Relaxed structures from a DFT study of these cases:
- an N dangling bond (backed by two Si) with Se in place of the N near the interface of Si3N4 on the polar faces of GaN
- an N dangling bond (backed by two Si) near the interface of Si3N4 on the polar faces of GaN

They can include metastable forms and reference structures, such as a clean host or a free molecule. Learned potentials proposed many of the starting structures, and made any amorphous part.

A periodic cell (Ga75H20N145SeSi50), relaxed in r2SCAN:
291
Lattice="11.4786 0 0 -0.4415 11.4701 0 -0.2932 -0.2245 23.9293" pbc="T T T"
H 2.188 8.8 0.011
H 7.248 10.278 0.026
N 10.177 1.214 0.454
N 9.185 4.372 0.716
N -0.009 6.541 0.744
N 7.001 1.948 0.81
N 6.14 4.966 0.782
N 10.56 9.602 0.844
N 4.324 11.063 0.782
N 1.699 0.404 0.874
N 3.859 2.698 0.854
N 0.77 3.54 0.867
N 3.053 5.757 0.918
N 5.273 8.062 0.922
N 8.315 7.337 0.956
N 2.192 8.845 1.043
N 7.432 10.383 1.015
Ga 8.747 2.47 1.263
Ga 9.251 10.946 1.319
Ga 0.419 1.655 1.375
Ga 5.704 3.153 1.43
Ga 4.752 6.248 1.438
Ga 10.134 7.823 1.434
Ga 6.544 0.253 1.455
Ga 3.389 0.876 1.463
Ga 2.59 4.059 1.494
Ga 10.941 4.807 1.505
Ga 7.856 5.541 1.486
Ga 1.785 7.005 1.46
Ga 0.85 10.165 1.46
Ga 7.009 8.597 1.573
Ga 3.948 9.331 1.556
N 8.8 2.486 3.285
N 9.224 10.923 3.309
N 6.54 0.182 3.41
N 3.485 0.931 3.419
N 0.362 1.724 3.357
N 5.662 3.246 3.386
N 2.575 3.979 3.436
N 10.965 4.795 3.411
N 7.88 5.533 3.405
N 4.821 6.303 3.409
N 1.696 7.062 3.433
N 10.105 7.834 3.379
N 0.814 10.117 3.429
N 7.009 8.597 3.479
N 3.932 9.357 3.471
Ga 1.69 0.442 4.012
Ga 10.097 1.219 4.003
Ga 7.019 1.979 3.97
Ga 3.909 2.715 4.043
Ga 0.81 3.483 4.033
Ga 9.205 4.242 4.017
Ga 6.106 5.015 4.037
Ga 3.034 5.782 4.016
Ga 8.349 7.32 4.047
Ga 10.529 9.64 4.013
Ga 7.462 10.414 4.016
Ga -0.054 6.577 4.06
Ga 5.241 8.067 4.085
Ga 2.131 8.85 4.05
Ga 4.356 11.15 4.082
N 7.008 1.976 5.942
N 1.692 0.453 5.983
N 10.094 1.214 5.969
N 3.906 2.732 5.993
N 0.813 3.497 5.983
N 9.21 4.262 5.963
N 6.115 5.021 5.978
N 3.027 5.79 5.977
N -0.07 6.57 6.001
N 8.338 7.334 5.984
N 5.231 8.083 6.016
N 2.132 8.867 5.999
N 10.525 9.641 5.968
N 7.454 10.405 5.969
N 4.346 11.155 6.022
Ga 6.563 0.201 6.61
Ga 3.448 0.959 6.635
Ga 0.379 1.72 6.639
Ga 8.761 2.479 6.598
Ga 5.676 3.233 6.601
Ga 2.58 4.01 6.617
Ga 10.978 4.775 6.608
Ga 7.88 5.543 6.58
Ga 4.787 6.288 6.616
Ga 1.714 7.075 6.605
Ga 10.099 7.87 6.618
Ga 7.004 8.619 6.591
Ga 3.898 9.363 6.622
Ga 0.81 10.146 6.631
Ga 9.212 10.905 6.622
N 8.753 2.492 8.548
N 7.873 5.563 8.514
N 1.715 7.084 8.546
N 6.992 8.627 8.531
N 6.546 0.192 8.571
N 3.443 0.966 8.587
N 0.384 1.723 8.608
N 5.665 3.234 8.552
N 2.576 4.013 8.573
N 10.989 4.784 8.557
N 4.787 6.284 8.56
N 10.102 7.903 8.564
N 3.892 9.355 8.56
N 0.814 10.15 8.602
N 9.207 10.909 8.58
Ga 9.199 4.297 9.127
Ga -0.059 6.599 9.135
Ga 8.327 7.353 9.124
Ga 5.231 8.079 9.143
Ga 10.081 1.225 9.199
Ga 6.988 1.976 9.194
Ga 3.898 2.747 9.222
Ga 0.83 3.509 9.245
Ga 6.123 5.013 9.164
Ga 3.011 5.797 9.2
Ga 2.131 8.858 9.215
Ga 7.44 10.395 9.194
Ga 4.315 11.14 9.176
Ga 1.705 0.444 9.287
Ga 10.541 9.681 9.281
N 9.187 4.343 11.046
N 8.329 7.381 11.037
N 10.055 1.247 11.135
N 6.13 4.988 11.115
N 2.999 5.805 11.144
N -0.071 6.64 11.053
N 5.238 8.047 11.079
N 4.269 11.098 11.111
N 6.984 1.964 11.161
N 3.895 2.758 11.174
N 0.822 3.529 11.241
N 2.14 8.838 11.167
N 7.423 10.394 11.161
N 1.715 0.441 11.268
N 10.546 9.751 11.307
Ga 10.951 4.869 11.633
Ga 6.469 0.156 11.706
Ga 8.765 2.568 11.687
Ga 7.862 5.625 11.704
Ga 4.787 6.255 11.705
Ga 10.076 7.908 11.711
Ga 6.985 8.591 11.705
Ga 3.925 9.288 11.734
Ga 0.341 1.716 11.848
Ga 5.663 3.224 11.779
Ga 1.667 7.058 11.792
Ga 3.489 0.969 11.862
Ga 2.6 4.053 11.907
Ga 9.12 11.005 11.864
Ga 0.918 10.114 11.98
H 3.8 1.141 13.447
H 0.178 1.519 13.383
N 6.09 -0.015 13.535
N 8.924 2.962 13.536
N 10.773 5.209 13.555
N 8.058 5.777 13.619
N 4.991 6.109 13.607
N 9.967 7.835 13.606
N 6.96 8.283 13.6
N 1.383 7.157 13.709
N 4.048 8.694 13.728
N 2.954 4.261 13.777
N 9.019 0.003 13.906
N 5.575 3.149 13.875
N 1.554 9.858 13.907
H -0.033 4.552 13.984
H 6.549 3.393 14.093
Si 9.133 4.581 14.064
Si 8.379 7.413 14.134
H 4.26 9.635 14.099
Si -0.241 6.848 14.209
Si 5.473 7.613 14.195
H 0.396 2.679 14.406
Si 4.547 4.654 14.359
Si 2.356 8.38 14.43
H 9.322 10.986 14.464
Si 5.579 1.328 14.55
Si 6.959 11.17 14.588
Si 8.813 1.718 14.683
N 0.52 3.409 15.114
Si 2.159 3.876 15.22
Si 0.873 10.669 15.177
N 7.24 1.366 15.256
N 1.511 0.872 15.453
N 10.659 10.685 15.619
N 9.181 4.341 15.735
N 3.373 2.757 15.846
N 8.444 7.814 15.848
N 4.656 0.484 15.892
N 10.063 1.85 15.88
N -0.418 6.76 15.939
N 5.665 7.632 15.927
N 6.613 10.166 15.9
N 4.701 4.866 16.11
N 2.769 8.132 16.121
Si -0.119 0.841 16.24
Si 10.582 3.46 16.151
Si 3.004 1.198 16.274
H 9.021 5.135 16.338
N 1.947 5.24 16.312
Si 7.034 8.577 16.437
Si 4.317 7.983 16.845
N 1.286 10.137 16.814
Si 9.813 7.57 16.852
Si 5.322 10.91 16.877
Si 4.544 3.351 16.985
Si 0.475 5.706 17.028
H 6.447 2.102 17.052
Si 3.394 5.361 17.176
Si -0.366 10.236 17.25
N 4.287 9.631 17.447
Si 2.553 9.355 17.484
N 11.09 4.194 17.581
N 5.716 2.386 17.711
N 10.319 8.911 17.849
N -0.159 0.353 17.938
N 2.569 1.373 17.925
H 6.923 6.05 17.883
N 6.879 0.14 18.139
N 9.51 6.448 18.103
N 3.76 6.771 18.139
N 7.11 8.771 18.142
N 3.496 4.008 18.203
H 2.015 0.637 18.338
N 0.727 6.726 18.4
H 8.821 2.183 18.704
Si 8.053 6.001 18.834
Si 7.388 10.376 18.854
Si 2.694 2.731 18.972
Si 5.93 1.285 19.135
Si 10.159 3.907 19.078
Si 2.177 7.185 19.147
N 9.73 2.227 19.158
N 2.236 8.909 19.155
Si 10.745 6.576 19.342
Si 10.416 0.672 19.413
N 8.448 4.433 19.382
N 8.991 10.672 19.448
Si 10.126 9.286 19.55
Si 6.586 8.116 19.719
N 5.039 -0.062 19.927
N 1.365 3.068 20.038
N -0.424 5.049 20.047
Si 4.381 6.215 19.96
N 3.892 2.248 20.088
N 5.493 4.867 20.17
N 2.622 5.895 20.247
N 4.982 7.86 20.25
N 0.003 10.034 20.204
N 7.625 6.894 20.258
N 10.072 7.781 20.336
N 6.682 9.753 20.307
N 6.471 2.457 20.36
Si 7.197 4.01 20.459
Si 1.712 9.965 20.535
N 2.172 0.286 20.552
Si 1.184 4.732 20.688
Si 3.808 0.67 20.809
Si 4.958 3.313 20.764
Si 4.861 9.776 20.787
H -0.346 10.718 20.885
Si 1.173 1.583 21.088
N 11.026 0.931 21.154
Si 8.825 7.396 21.483
N 3.239 9.916 21.584
Si 7.328 10.101 21.912
N 8.402 0.294 22.132
N 7.39 4.278 22.195
Se 1.056 7.906 22.157
N 8.294 8.772 22.298
N 4.549 3.617 22.408
N 0.765 4.87 22.387
N 9.558 6.018 22.428
N 5.595 10.148 22.402
H 7.592 0.833 22.46
N 4.124 0.926 22.484
Si 9.842 1.252 22.506
N 10.148 3.033 22.537
N 1.708 2.305 22.571
H 5.519 6.093 22.572
Si 8.99 4.378 22.874
Si -0.212 6.254 22.885
Si 5.813 4.698 22.967
Si 4.099 10.807 22.956
Si 3.456 2.384 23.063
Si 0.406 3.36 23.071
H 4.998 7.9 23.831
H 10.277 9.333 23.75
H 7.999 7.246 23.872

A periodic cell (Ga75H20N145SeSi50, charge +2), relaxed in HSE06:
291
Lattice="11.4786 0 0 -0.4415 11.4701 0 -0.2932 -0.2245 23.9293" pbc="T T T"
H 7.227 10.242 0.027
N 10.171 1.188 0.457
N 9.158 4.331 0.733
N -0.048 6.511 0.738
N 1.684 0.381 0.849
N 6.984 1.916 0.811
N 3.852 2.681 0.845
N 6.122 4.94 0.783
N 4.293 11.039 0.752
N 0.761 3.517 0.869
N 3.037 5.737 0.886
N 5.248 8.037 0.912
N 2.142 8.796 0.871
N 10.524 9.576 0.85
N 8.286 7.308 0.972
N 7.41 10.354 1.012
Ga 8.721 2.43 1.298
Ga 9.224 10.924 1.345
Ga 0.409 1.626 1.388
Ga 5.696 3.125 1.444
Ga 4.732 6.224 1.446
Ga 1.769 6.97 1.446
Ga 0.825 10.143 1.431
Ga 6.523 0.224 1.463
Ga 3.369 0.859 1.459
Ga 2.585 4.042 1.5
Ga 10.917 4.755 1.529
Ga 7.83 5.513 1.508
Ga 10.093 7.807 1.466
Ga 3.904 9.3 1.513
Ga 6.978 8.575 1.592
N 8.785 2.464 3.295
N 9.207 10.905 3.316
N 6.522 0.159 3.407
N 3.469 0.914 3.404
N 0.35 1.702 3.355
N 5.65 3.226 3.388
N 2.563 3.965 3.431
N 10.95 4.773 3.417
N 7.865 5.512 3.415
N 4.802 6.282 3.404
N 1.679 7.051 3.398
N 10.086 7.812 3.389
N 3.897 9.333 3.424
N 0.804 10.089 3.391
N 6.989 8.579 3.486
Ga 1.68 0.417 4.009
Ga 10.085 1.201 4.017
Ga 7.001 1.955 3.985
Ga 3.896 2.697 4.047
Ga 0.802 3.461 4.043
Ga 9.187 4.222 4.035
Ga 6.088 4.996 4.05
Ga 3.017 5.768 4.021
Ga 10.519 9.623 4.017
Ga 7.444 10.395 4.029
Ga -0.067 6.559 4.064
Ga 8.327 7.3 4.065
Ga 5.215 8.052 4.08
Ga 2.112 8.832 4.052
Ga 4.334 11.125 4.072
N 6.998 1.962 5.946
N 1.683 0.436 5.973
N 10.086 1.202 5.973
N 3.896 2.719 5.99
N 0.804 3.484 5.984
N 9.2 4.249 5.971
N 6.104 5.01 5.982
N 3.014 5.78 5.972
N -0.076 6.557 5.997
N 8.328 7.321 5.991
N 5.216 8.073 6.006
N 2.122 8.853 5.99
N 10.52 9.629 5.964
N 7.444 10.392 5.974
N 4.335 11.137 6.009
Ga 6.55 0.186 6.613
Ga 3.44 0.943 6.633
Ga 0.373 1.706 6.641
Ga 8.753 2.466 6.607
Ga 5.666 3.22 6.607
Ga 2.573 3.998 6.62
Ga 10.971 4.762 6.615
Ga 7.87 5.53 6.592
Ga 4.776 6.279 6.618
Ga 1.704 7.063 6.612
Ga 10.091 7.858 6.621
Ga 6.991 8.606 6.595
Ga 3.887 9.351 6.625
Ga 0.802 10.133 6.636
Ga 9.204 10.893 6.627
N 7.87 5.556 8.523
N 1.71 7.078 8.548
N 6.988 8.619 8.534
N 6.541 0.185 8.572
N 3.441 0.957 8.584
N 0.383 1.717 8.608
N 8.751 2.486 8.553
N 5.662 3.227 8.555
N 2.574 4.008 8.572
N 10.985 4.779 8.562
N 4.783 6.28 8.56
N 10.098 7.895 8.566
N 3.889 9.347 8.562
N 0.812 10.143 8.602
N 9.205 10.902 8.582
Ga 9.196 4.291 9.134
Ga -0.062 6.594 9.14
Ga 8.323 7.348 9.129
Ga 5.23 8.073 9.147
Ga 10.081 1.22 9.198
Ga 6.987 1.97 9.194
Ga 3.894 2.74 9.217
Ga 0.828 3.504 9.243
Ga 6.119 5.008 9.166
Ga 3.009 5.792 9.2
Ga 2.129 8.851 9.216
Ga 7.436 10.388 9.193
Ga 4.313 11.134 9.175
Ga 1.704 0.439 9.285
Ga 10.538 9.673 9.278
N 8.332 7.381 11.046
N 10.061 1.25 11.136
N 9.191 4.343 11.058
N 6.133 4.988 11.118
N 3.003 5.807 11.146
N -0.068 6.641 11.061
N 5.246 8.047 11.087
N 4.275 11.095 11.113
N 6.988 1.963 11.164
N 3.897 2.756 11.173
N 0.825 3.532 11.239
N 2.144 8.837 11.172
N 7.427 10.393 11.164
N 1.72 0.442 11.271
N 10.549 9.748 11.308
Ga 10.955 4.869 11.633
Ga 6.474 0.157 11.702
Ga 8.769 2.567 11.691
Ga 7.864 5.625 11.707
Ga 4.792 6.255 11.704
Ga 10.079 7.907 11.714
Ga 6.993 8.591 11.712
Ga 3.929 9.286 11.725
Ga 0.346 1.721 11.844
Ga 5.665 3.223 11.768
Ga 1.671 7.058 11.792
Ga 9.127 11.007 11.845
Ga 3.497 0.968 11.852
Ga 2.605 4.054 11.896
Ga 0.92 10.116 11.965
H 0.186 1.54 13.39
N 6.1 -0.002 13.536
H 3.834 1.156 13.454
N 8.939 2.967 13.546
N 10.787 5.216 13.568
N 8.072 5.782 13.629
N 5.005 6.11 13.61
N 9.977 7.84 13.618
N 6.977 8.288 13.62
N 1.389 7.166 13.721
N 4.059 8.694 13.735
N 2.96 4.27 13.775
N 9.027 0.025 13.918
N 5.58 3.153 13.877
N 1.561 9.865 13.912
H -0.02 4.561 13.988
H 6.552 3.398 14.091
Si 9.148 4.586 14.06
Si 8.395 7.412 14.141
H 4.278 9.637 14.091
Si -0.233 6.856 14.209
Si 5.487 7.612 14.192
Si 4.555 4.653 14.35
H 0.405 2.695 14.429
Si 2.369 8.391 14.421
Si 5.582 1.345 14.534
H 9.321 11.001 14.466
Si 6.967 11.194 14.584
Si 8.822 1.729 14.694
N 0.536 3.416 15.145
Si 2.174 3.893 15.217
Si 0.886 10.683 15.174
N 7.242 1.379 15.262
N 1.518 0.884 15.46
N 10.672 10.696 15.646
N 9.193 4.354 15.738
N 3.389 2.784 15.848
N 4.666 0.507 15.893
N 10.071 1.865 15.909
N 5.693 7.638 15.934
N 8.473 7.825 15.875
N 6.633 10.188 15.902
N -0.408 6.779 15.959
N 4.714 4.885 16.107
N 2.791 8.144 16.127
Si -0.101 0.861 16.244
Si 10.59 3.479 16.158
Si 3.021 1.221 16.263
H 9.02 5.163 16.311
N 1.961 5.258 16.315
Si 7.053 8.602 16.423
Si 4.349 8.007 16.836
N 1.307 10.162 16.814
Si 9.843 7.599 16.871
Si 5.345 10.938 16.86
H 6.441 2.1 17.027
Si 4.559 3.374 16.978
Si 0.493 5.721 17.019
Si 3.415 5.383 17.158
Si -0.335 10.259 17.256
Si 2.588 9.377 17.44
N 4.314 9.651 17.438
N 11.084 4.237 17.594
N 5.724 2.394 17.698
N 2.563 1.417 17.907
H 6.969 6.093 17.897
N 10.377 8.925 17.913
N -0.135 0.363 17.966
N 6.895 0.162 18.145
N 3.784 6.788 18.147
N 7.144 8.805 18.137
N 3.523 4.05 18.209
N 9.555 6.54 18.197
H 1.967 0.702 18.294
N 0.776 6.736 18.406
H 8.864 2.208 18.646
Si 2.719 2.762 18.949
Si 8.091 6.021 18.853
Si 7.409 10.405 18.852
Si 5.93 1.308 19.118
Si 10.178 3.927 19.084
Si 2.24 7.213 19.108
N 2.265 8.94 19.126
N 9.739 2.255 19.161
Si 10.829 6.55 19.341
Si 10.432 0.716 19.422
N 8.476 4.464 19.408
N 9.029 10.688 19.478
Si 10.194 9.372 19.569
Si 6.621 8.165 19.699
N 5.042 -0.067 19.925
N 3.949 2.279 20.032
N 1.415 3.108 20.047
Si 4.41 6.241 19.959
N -0.392 5.053 20.076
N 5.526 4.904 20.177
N 7.719 6.98 20.24
N 5.027 7.88 20.238
N 6.483 2.471 20.344
N 2.629 5.987 20.304
N 6.706 9.784 20.305
N 0.091 10.027 20.305
Si 1.836 10.083 20.429
N 2.219 0.356 20.49
Si 7.215 4.005 20.46
N 10.291 7.786 20.537
Si 1.224 4.754 20.706
Si 3.85 0.744 20.779
Si 4.981 3.346 20.754
Si 4.864 9.776 20.774
H -0.247 10.792 20.913
N 11.06 0.938 21.143
Si 1.197 1.622 21.071
Si 8.769 7.364 21.562
N 3.204 9.865 21.578
Se 0.237 7.999 21.86
Si 7.321 10.113 21.918
N 8.416 0.284 22.137
N 7.359 4.234 22.199
N 8.299 8.776 22.306
N 4.53 3.619 22.388
N 0.76 4.876 22.409
N 9.46 5.943 22.442
N 5.578 10.14 22.381
H 7.615 0.829 22.476
N 4.124 0.928 22.457
Si 9.855 1.23 22.538
N 10.146 3.012 22.542
N 1.714 2.313 22.563
H 5.527 6.078 22.576
Si 8.931 4.294 22.908
Si -0.357 6.098 22.935
Si 4.085 10.807 22.94
Si 5.795 4.678 22.978
Si 3.459 2.382 23.063
Si 0.405 3.339 23.085
H 4.997 7.861 23.825
H 1.943 8.618 23.787
H 10.184 9.309 23.761
H 7.96 7.206 23.893

A periodic cell (Ga75H20N145SeSi50, charge +1, net moment 1 μB), relaxed in HSE06:
291
Lattice="11.4786 0 0 -0.4415 11.4701 0 -0.2932 -0.2245 23.9293" pbc="T T T"
H 7.243 10.244 0.025
N 10.173 1.193 0.454
N 9.168 4.342 0.724
N 6.99 1.925 0.818
N 3.854 2.685 0.847
N 6.129 4.948 0.784
N -0.037 6.501 0.767
N 4.304 11.044 0.756
N 1.69 0.381 0.869
N 0.764 3.517 0.867
N 3.041 5.743 0.909
N 5.261 8.043 0.919
N 10.538 9.578 0.858
N 8.3 7.315 0.966
N 2.167 8.806 0.951
N 7.418 10.36 1.011
Ga 8.732 2.441 1.279
Ga 9.235 10.926 1.333
Ga 0.413 1.631 1.382
Ga 5.698 3.134 1.437
Ga 4.741 6.23 1.445
Ga 0.834 10.143 1.448
Ga 6.531 0.229 1.455
Ga 3.379 0.862 1.458
Ga 2.585 4.043 1.498
Ga 10.924 4.76 1.527
Ga 7.842 5.52 1.498
Ga 1.77 6.976 1.465
Ga 10.11 7.804 1.461
Ga 3.926 9.309 1.53
Ga 6.994 8.578 1.585
N 8.791 2.468 3.29
N 9.214 10.907 3.314
N 6.529 0.162 3.406
N 3.477 0.916 3.409
N 0.355 1.705 3.357
N 5.654 3.23 3.387
N 2.567 3.966 3.434
N 10.955 4.772 3.422
N 7.872 5.515 3.411
N 4.81 6.286 3.409
N 1.686 7.05 3.422
N 10.093 7.815 3.392
N 3.912 9.338 3.444
N 0.809 10.094 3.411
N 6.998 8.581 3.485
Ga 1.685 0.422 4.008
Ga 10.089 1.203 4.01
Ga 7.008 1.959 3.974
Ga 3.902 2.7 4.045
Ga 0.806 3.463 4.041
Ga 9.193 4.224 4.03
Ga 6.096 4.999 4.044
Ga 3.025 5.768 4.021
Ga 10.523 9.625 4.017
Ga 7.452 10.398 4.023
Ga -0.063 6.558 4.066
Ga 8.335 7.303 4.06
Ga 5.226 8.054 4.082
Ga 2.121 8.835 4.055
Ga 4.344 11.131 4.075
N 7.002 1.963 5.943
N 1.687 0.439 5.977
N 10.089 1.203 5.971
N 3.9 2.72 5.991
N 0.808 3.484 5.986
N 9.203 4.25 5.97
N 6.109 5.01 5.981
N 3.02 5.779 5.976
N -0.074 6.558 6.002
N 8.331 7.321 5.991
N 5.222 8.073 6.011
N 2.127 8.854 5.997
N 10.521 9.63 5.968
N 7.448 10.394 5.972
N 4.34 11.14 6.014
Ga 6.555 0.188 6.611
Ga 3.444 0.945 6.633
Ga 0.376 1.707 6.64
Ga 8.755 2.466 6.603
Ga 5.67 3.221 6.604
Ga 2.576 3.998 6.619
Ga 10.973 4.762 6.613
Ga 7.874 5.531 6.589
Ga 4.781 6.279 6.617
Ga 1.708 7.063 6.61
Ga 10.094 7.858 6.621
Ga 6.996 8.608 6.594
Ga 3.892 9.352 6.625
Ga 0.805 10.134 6.633
Ga 9.207 10.894 6.625
N 7.871 5.556 8.521
N 1.712 7.077 8.548
N 6.989 8.62 8.534
N 6.543 0.185 8.572
N 3.443 0.957 8.585
N 0.383 1.717 8.607
N 8.751 2.485 8.551
N 5.663 3.227 8.553
N 2.575 4.006 8.573
N 10.986 4.778 8.561
N 4.785 6.279 8.56
N 10.099 7.895 8.566
N 3.891 9.347 8.562
N 0.812 10.142 8.601
N 9.205 10.902 8.582
Ga 9.197 4.29 9.132
Ga -0.061 6.593 9.138
Ga 8.324 7.347 9.127
Ga 5.231 8.072 9.146
Ga 10.081 1.22 9.198
Ga 6.987 1.97 9.194
Ga 3.896 2.739 9.219
Ga 0.829 3.503 9.243
Ga 6.12 5.007 9.166
Ga 3.01 5.791 9.201
Ga 2.13 8.851 9.214
Ga 7.437 10.389 9.195
Ga 4.314 11.133 9.177
Ga 1.704 0.438 9.283
Ga 10.539 9.673 9.279
N 8.33 7.379 11.042
N 10.058 1.247 11.135
N 9.19 4.341 11.054
N 6.132 4.985 11.118
N 3.002 5.805 11.145
N -0.069 6.638 11.057
N 5.243 8.044 11.083
N 4.274 11.093 11.113
N 6.987 1.963 11.163
N 3.896 2.755 11.173
N 0.825 3.53 11.238
N 2.142 8.836 11.168
N 7.424 10.393 11.165
N 1.717 0.438 11.264
N 10.547 9.748 11.306
Ga 10.954 4.867 11.633
Ga 6.472 0.158 11.707
Ga 8.768 2.566 11.691
Ga 7.864 5.623 11.707
Ga 4.791 6.253 11.706
Ga 10.078 7.905 11.711
Ga 6.989 8.588 11.709
Ga 3.927 9.284 11.727
Ga 0.345 1.717 11.841
Ga 5.663 3.221 11.773
Ga 1.669 7.057 11.791
Ga 3.491 0.965 11.856
Ga 2.604 4.053 11.9
Ga 9.125 11.005 11.853
Ga 0.918 10.114 11.968
H 3.794 1.141 13.449
H 0.185 1.528 13.386
N 6.1 0.009 13.541
N 8.935 2.967 13.542
N 10.784 5.213 13.562
N 8.069 5.779 13.625
N 5.001 6.107 13.61
N 9.972 7.836 13.61
N 6.969 8.283 13.61
N 1.385 7.168 13.713
N 4.055 8.694 13.729
N 2.958 4.27 13.776
N 9.027 0.021 13.915
N 5.579 3.151 13.881
N 1.558 9.866 13.906
H -0.025 4.559 13.989
H 6.551 3.401 14.091
Si 9.146 4.585 14.062
Si 8.388 7.412 14.138
H 4.272 9.634 14.093
Si -0.237 6.853 14.208
Si 5.481 7.612 14.193
H 0.409 2.688 14.424
Si 4.55 4.654 14.358
Si 2.362 8.391 14.422
H 9.325 11.002 14.468
Si 5.596 1.349 14.554
Si 6.968 11.192 14.589
Si 8.827 1.729 14.693
N 0.534 3.417 15.132
Si 2.17 3.895 15.222
Si 0.885 10.685 15.172
N 7.251 1.379 15.268
N 1.522 0.886 15.458
N 10.673 10.701 15.631
N 9.194 4.35 15.735
N 3.388 2.784 15.847
N 4.67 0.511 15.896
N 10.078 1.862 15.897
N -0.412 6.773 15.946
N 5.682 7.64 15.93
N 8.461 7.827 15.858
N 6.627 10.183 15.9
N 4.706 4.885 16.112
N 2.785 8.145 16.12
Si -0.099 0.858 16.245
Si 10.593 3.475 16.155
Si 3.02 1.222 16.268
H 9.029 5.149 16.325
N 1.951 5.258 16.316
Si 7.046 8.596 16.428
Si 4.337 8.003 16.839
N 1.302 10.16 16.807
Si 9.83 7.59 16.86
Si 5.342 10.933 16.869
H 6.44 2.107 17.039
Si 4.551 3.373 16.987
Si 0.479 5.721 17.027
Si 3.402 5.382 17.166
Si -0.347 10.25 17.248
Si 2.576 9.373 17.447
N 4.304 9.65 17.434
N 11.089 4.223 17.588
N 5.719 2.395 17.705
N 2.563 1.416 17.911
H 6.942 6.077 17.886
N 10.358 8.922 17.878
N -0.138 0.358 17.955
N 6.895 0.157 18.144
N 9.531 6.486 18.133
N 3.767 6.79 18.143
N 7.131 8.794 18.137
N 3.511 4.044 18.21
H 1.979 0.693 18.304
N 0.745 6.739 18.403
H 8.847 2.206 18.679
Si 8.07 6.018 18.839
Si 7.409 10.394 18.852
Si 2.705 2.762 18.961
Si 5.937 1.306 19.124
Si 10.169 3.929 19.079
Si 2.206 7.211 19.115
N 2.255 8.937 19.125
N 9.742 2.249 19.157
Si 10.774 6.58 19.342
Si 10.427 0.7 19.416
N 8.461 4.456 19.393
N 9.024 10.681 19.463
Si 10.173 9.32 19.567
Si 6.605 8.145 19.706
N 5.045 -0.052 19.922
N 1.389 3.106 20.044
Si 4.389 6.244 19.959
N 3.92 2.282 20.059
N -0.412 5.066 20.061
N 5.503 4.901 20.18
N 7.657 6.93 20.25
N 5.001 7.887 20.235
N 6.475 2.481 20.348
N 2.616 5.972 20.286
N 6.696 9.775 20.3
N 0.07 10.013 20.285
N 10.134 7.792 20.396
Si 1.8 10.063 20.441
N 2.204 0.346 20.495
Si 7.203 4.025 20.459
Si 1.195 4.76 20.699
Si 3.835 0.729 20.785
Si 4.97 3.343 20.759
Si 4.863 9.782 20.77
H -0.275 10.752 20.91
N 11.049 0.937 21.143
Si 1.187 1.617 21.071
Si 8.809 7.391 21.506
N 3.214 9.895 21.565
Si 7.324 10.104 21.91
N 8.412 0.286 22.131
Se 0.577 8 22.086
N 7.374 4.261 22.197
N 8.283 8.769 22.301
N 4.54 3.619 22.4
N 0.76 4.87 22.404
N 9.51 5.98 22.439
N 5.58 10.146 22.38
H 7.607 0.833 22.451
N 4.12 0.93 22.463
Si 9.852 1.236 22.521
N 10.147 3.017 22.542
N 1.712 2.309 22.564
H 5.518 6.085 22.579
Si 8.96 4.336 22.891
Si -0.296 6.155 22.94
Si 4.088 10.809 22.936
Si 5.804 4.687 22.973
Si 3.457 2.384 23.06
Si 0.403 3.343 23.078
H 5.003 7.872 23.832
H 10.233 9.303 23.767
H 7.987 7.221 23.885
H 1.91 8.597 23.861
